La/Ta co-substituted Pca2₁ Hf₀.₅Zr₀.₅O₂ (La on 6.25% of cation sites, Ta on 6.25% of cation sites), (001) film, -2% biaxial strain, Hf₁₄Zr₁₄La₂Ta₂O₆₄ SQS cell, homogeneous polarization switching via Pbcm with O crossing the cation planes | DFT (r2SCAN) (remark: the same calculation in r2SCAN+rVV10 missed its lab check; real films switch at far lower fields) | intrinsic coercive field from the path's steepest slope (forward): 16.4 MV/cm | intrinsic coercive field from the path's steepest slope (backward): 15.0 MV/cm
Rh (elemental rhodium) (Fm-3m, No. 225), H atom adsorption on the (111) surface, unreconstructed stepped (332) surface, 12.3 Å wide terraces, close-packed B steps with triangular microfacets, H adsorbed in hcp hollows at the step every 8.0 Å, each bound to 1 edge Rh and 2 terrace Rh | DFT (PBEsol) (remark: converged only to about 0.04 eV) | change in the work function from the clean surface's: 0.03 eV